Computed values

When a surface Al atom (bonded to 3 O, and to N of the adsorbate; 0.3 Å above the adsorbate-free surface's top heavy atom) beside intact adsorbed NH3 on bare alpha-Al2O3 (0001) (areal coverage of 0.73 per square nanometer) is calculated with PBEsol ΔSCF on r2SCAN+rVV10 geometries (remark: its calibration, in a metal, may not carry over), the Al 2p3/2 XPS binding energy referred to the vacuum level of the surface before adsorption and calibrated to a single measured peak is 78.34 eV.